DFT results

Formula; Symmetry; Functional; Formation energy [eV/atom]
CsAuBr2I; I4/mmm; PET-OMAD-S (machine-learned potential); -0.93
tetragonal Hf2MnRh; P4/mmm; LDA; -0.63